Calculated properties

According to r2SCAN meta-GGA, tetragonal CaYS2 [P4/mmm] has a formation energy per atom of -2.4 eV/atom.

At the HSE06 hybrid DFT level, the (1 0 1) surface plane of tetragonal La5Ga4Al [P4/mmm] (10.9 Å film) (remark: doubtful: it includes the strain energy of another functional's geometry) shows a surface energy σ of 1.2 J/m^2.

At the MACE-MPA-0 (machine-learned potential) level, trigonal BaLaPd2Ga2 [P-3m1] (remark: without LO-TO splitting) shows an ω_max(Γ) of 156 cm-1.

According to DFT-LDA, a 2D sheet of orthorhombic ScInTe3 [Cmc2_1] (2 layers) has a conduction band minimum below the vacuum level of 4.9 eV.

At the PET-OMAD-S (machine-learned potential) level, tetragonal Ag4Cl2IBr [I-4] shows a cell volume per atom of 28 Å³ per atom.

At the DFT (PBEsol) level, the (0 0 1) surface plane of monoclinic SrSeO3 [P2_1/m] (18.7 Å film) shows an ionization potential of 5.6 eV.

According to r2SCAN meta-GGA, Pd substituting for Pt in a sheet of PtSe4 (1 in 4) has a computed energy separation between the highest filled and lowest empty states of 0.000 eV.

At the HSE06 hybrid DFT level, tetragonal RuPdGa2 [P4/mmm] shows an electronic DOS in a window of about ±0.2 eV centered on the Fermi energy of 0.176 states/eV per atom and an average band velocity magnitude at EF of 9.661 10⁵ m/s.

According to r2SCAN meta-GGA, a 2D sheet of triclinic ZrSe2Br2 [P-1] (1 layer) has a computed bandgap of 1.7 eV.

According to MVS, Au substituting for Al (12-fold site) in Fe5Al8 [I-43m] (1 in 16) (remark: doubtful) has a total magnetic moment per cell of 18.5 μB.

At the r²SCAN+rVV10 level, substitutional Te on the S site (Te_S) in tavorite LiFeSO4F (1 in 4) (remark: doubtful: the moment doesn't fit the electron count, so bands are partly filled on this k-mesh) shows a total magnetic moment per cell of 0.927 μB and a largest local magnetic moment (spin contribution) of 3.788 μB.

At the HSE06 hybrid DFT level, the (1 1 0) surface plane of orthorhombic Sr3Pd2As3 [Cmcm] (8.1 Å film) shows a conduction band minimum below the vacuum level of 3.2 eV.

According to HSE06 hybrid DFT, substitutional Re on the Mg site (Re_Mg) in post-perovskite MgSiO3 (25% Re) has an a-axis lattice constant of 2.756 Å, a b-axis length of 10.02 Å, a c of 6.655 Å and a relative change in volume per atom of 10.19 %.

At the r2SCAN meta-GGA level, the (110) surface of TiVZn4 [P4/mmm] (5.8 Å film) (remark: doubtful: the cells may be in different spin or electronic states, so their differences needn't come from the stated change) shows a work function of 4.2 eV.

At the DFT (PBEsol) level, the neutral N vacancy (Vac_N) in trigonal TiVN [P3m1] (27-atom cell, from the pure elements) shows a defect formation energy of 4.3 eV.

According to BLYP, the (001) surface of MgLa3Al [Cmcm] (8.2 Å film) has an electronic DOS in a window of about ±0.2 eV centered on the Fermi energy of 1.164 states/eV per atom.